{"formula": "sapphire (alumina)", "case": "Ge atom occupying an Al lattice site, charge 0, spin 1/2, about C3 symmetry, nucleus: Al with 6 O at 1.86 to 1.97 Å, 2.75 Å from the atom with the most spin", "xc": "HSE06 hybrid DFT", "remark": "this charge is never the stable one", "²⁷Al CQ [MHz]": 2.35, "η_EFG": 0.00, "site spin magnetisation (Voronoi-cell integration) [electrons]": -0.001, "spin-up minus spin-down p occupation in the atom's PAW sphere [electrons]": -0.001}
{"formula": "aluminum nitride (AlN)", "case": "Al vacancy, charge -2, spin 1/2, about Cs symmetry, nucleus: Al with 4 N at 1.80 to 1.93 Å, 4.98 Å from the atom with the most spin, mean of 2 alike", "xc": "r2SCAN on HSE06 geometries", "²⁷Al CQ [MHz]": -9.47, "site spin magnetisation (Voronoi-cell integration) [electrons]": 0.001}